Within r2SCAN ΔSCF on r2SCAN+rVV10 geometries, a surface Ru atom (bonded to 9 Ru, and to W of the adsorbate; 0.1 Å above the adsorbate-free surface's top heavy atom) beside reacted WCl6 (split into Cl4W (on Ru) and 2 × Cl (on Ru)) on bare Ru(0001) (coverage 0.99 per nm²) (remark: its lab check passed, but had no case like this; other products may be lower) is found to have an EB(Ru 3d5/2) (EF = 0, calibrated to one experimental line) of 279.91 eV, a Ru 3d5/2 binding energy shift relative to the substrate peak of -0.08 eV, a Ru 3d5/2 XPS shift due to initial-state effects, measured from the substrate's own peak of -0.22 eV and a ΔBE_final(Ru 3d5/2) vs. substrate peak of 0.14 eV.